Computed values

* non-crystalline In–Ga–Zn oxide with [In]:[Ga]:[Zn] = 2:1:3, O atom (neighbours Ga at 1.86 Å (which has 4 O), Zn at 1.99 Å (4 O), Zn at 2.09 Å (4 O), In at 2.18 Å (6 O)), defect-free, quenched sample 7: r²SCAN ΔSCF (remark: not checked against measurements; a learned potential made the glass) O 1s binding energy relative to the average for oxygen in the defect-free film 0.82 eV
* Ga2O3 with an amorphous structure, reaction Ga-O + NH3 → Ga-NH2 + H-O of one molecule with one Ga-O bond, at one 2.01 Å bond picked as typical, with the attacked Ga bonded to 6 O, and the leaving O to 3 Ga at angles of 112° and 136° to the bond, at the transition state: r²SCAN+rVV10 (remark: a learned potential made the glass; other bonds change too; a higher saddle may lie on the way) net Bader charge of the gallium atom under attack 1.93 e, Bader charge on the leaving O atom -1.28 e, Bader charge q of the N from the incoming molecule -1.45 e, AIM charge on the hydrogen atom being transferred 0.57 e
* amorphous In-Zn oxide (In:Zn = 2:1), O atom (neighbours Zn at 2.10 Å (which has 4 O), In at 2.13 Å (5 O), In at 2.15 Å (6 O), In at 2.21 Å (6 O)), defect-free, quenched sample 2, 1 eV broadening, energy scale calibrated to ZnO's measured peak: r²SCAN with half a core hole (remark: not checked against measurements; a learned potential made the glass) absolute height of the 1st of 4 peaks in the oxygen K-edge absorption spectrum 1.03 Mb, X-ray absorption cross-section σ at the 2nd of 4 O K-edge peaks 0.75 Mb, O K-edge XANES peak cross-section (peak 3 of 4) 0.95 Mb, oxygen K-edge X-ray absorption cross section at peak 4 of 4 0.39 Mb
* gas-phase abstraction Ru(acac)3 + CH3 → Ru(CH3C(O)CHC(CH2)O)(acac)2 + CH4, acac: acetylacetonate: r²SCAN-D4//ωB97X-D3(BJ) (remark: the same calculation in ωB97M-V missed its lab check on activation energies) activation enthalpy at 298 K relative to the separated reactants on the triplet surface 15.6 kJ mol⁻¹
* tetragonal rutile tin(IV) oxide, Zn–vacancy defect pair (Zn_Sn–V_O), charge +1, spin 1/2, about Cs symmetry, nucleus: Sn with 6 O at 2.01 to 2.08 Å, 4.72 Å from the atom with the most spin: HSE06 (remark: the isotropic part lacks core polarization) a_iso(¹¹⁹Sn) 12.8 MHz, A_dip(¹¹⁹Sn) (A∥ = A_iso + 2A_dip) 0.31 MHz
* Langmuir–Hinshelwood step cyclo[CCCH2CH2CHCHCH2CH2](a) + O(a) → cyclo[CCCH2CH2CCHCH2CH2](a) + OH(a) over Ir(100): r²SCAN+rVV10//rev-vdW-DF2 (remark: not checked against measurements) reaction energy relative to isolated adsorbed species, without coadsorbate interactions -0.65 eV
* symmetrically dimerized bare diamond(100)(2×1) surface, C atom (in C5H7O2; bonded to O and 2 C, and to C of the surface) of reacted acetylacetone (enol) (split into C5H7O2 (on C) and H (on C)), coverage 0.99 per nm²: HSE06 ΔSCF on r²SCAN+rVV10 geometries (remark: not checked against measurements; other products may be lower) C 1s XPS chemical shift with respect to the C atom of gaseous acetylacetone that is bonded to O and 2 C and lies 1.31, 1.38 and 1.49 Å from its non-hydrogen neighbours -1.00 eV
* polar orthorhombic (Pca21) HfO2 with Ba on 6.25% of the cation sites and compensating vacancies on 3.12% of the O sites, clamped to the polar phase's (001) plane at 0% biaxial strain, in its own lowest orientation, one quasi-random Hf30Ba2O62 cell: HSE06 on r²SCAN+rVV10 geometries (remark: not checked against measurements) energy referenced to the polar Pca21 film 0.0 meV per formula unit